DFT results

Q: What does r2SCAN+rVV10 give for C20H20Cl4CuN14 [P-1]?
A: The effective density of states at the valence band edge at 300 K is 5.2e+20 cm⁻³, the spacing between the uppermost valence band and the next one of like spin is 0.42 eV and the magnitude of the VBM offset between spin channels is 0.40 eV.

Q: What does r2SCAN+U give for Nb2MoO6 [C2/m, No. 12]?
A: The effective density of states at the valence band edge at 300 K is 2.6e+20 cm⁻³, the spacing between the uppermost valence band and the next one of like spin is 0.01 eV and the magnitude of the VBM offset between spin channels is 1.04 eV.